Calculated properties

At the DFT-HSE06 level, SrCaO$_2$ (space group R$\bar{3}$m, no. 166) shows an electron effective mass of 0.52 m_e.
According to rev-vdW-DF2, monoclinic As$_2$Te$_3$ (+2% uniaxial strain parallel to [001]) (remark: doubtful: the gap is so narrow that the bands may be inverted) has an electron effective mass of 0.17 m_e. Measurements on unstrained As2Te3 (C2/m) find an electron mass of 0.36 m_e (300 K).
At the DFT-r2SCAN level, Hg$_3$Be$_2$S$_5$ (space group R3m, no. 160) (-3% uniaxial strain parallel to [0001]) shows an electron effective mass of 0.13 m_e.
According to DFT-r2SCAN, Fe$_2$P$_2$O$_7$ (space group P2$_1$/c, no. 14) (remark: doubtful) has an electron effective mass of 7.49 m_e.
According to rVV10, β-O (space group R-3m) (-1% biaxial strain in the (0001) plane) has an electron effective mass of 2.92 m_e.
According to r2SCAN+D3(BJ), C$_6$H$_{10}$Cl$_4$N$_4$Pt (space group P$\bar{1}$, no. 2) (at 1.5 GPa) has an electron effective mass of 2.63 m_e.
According to HISS, C$_{10}$H$_{10}$Br$_4$N$_2$Pt (space group C2/m, no. 12) has an electron effective mass of 2.50 m_e.
According to DFT-HSE06, Ba$_2$SrZr$_2$TiO$_9$ (space group P$\bar{3}$m1, no. 164) (at the lattice parameters of Ba$_2$SrZr$_2$PbO$_9$) has an electron effective mass of 0.67 m_e.